We ran DD-PBE0 on F on O's site in amorphous In-Ga-Zn oxide (In:Ga:Zn = 1:2:1) (at an O site originally bonded to Ga at 1.83 Å, In at 2.06 Å, Zn at 2.19 Å, Fermi level at the conduction band minimum, against ½F2 and ½O2) (remark: a learned potential made the glass; not checked against measurements; one site in one model; may include the glass's own relaxation) and found that its charged-state formation energy (q = +1) is -0.80 eV. When the reaction CH3C(O)O* + O* → CH2C(O)O* + OH* on Ru(10-11) is calculated with RPBE//rev-vdW-DF2 (remark: not checked against measurements), the reaction energy with each species adsorbed separately is 1.07 eV. We ran optB88-vdW on rev-vdW-DF2 geometries on an ordered monolayer of the phosphonic acid C6H7O3P (R-PO(OH)2 → RPO3* + H2, R = phenyl) on bare TiN(100) (3.74 molecules per nm², 1 per cell) (remark: not checked against measurements) and found that its reaction energy per molecule relative to the uncoated surface and gas-phase molecules (negative = favorable) is -3.38 eV. When Zr-doped anatase TiO2 (1 Zr replacing Ti per 8 f.u.) ((001) film at +2% biaxial strain, space group P2, the ideal anatase cell's axes a ≤ b) is calculated with r2SCAN+rVV10 (remark: not checked against measurements; includes local shifts around the defects), the site-averaged Ti polar displacement δ_a is 0.008 Å, the average b-axis polar displacement of titanium atoms is 0.008 Å and the average Ti polar off-centering along c is 0.000 Å.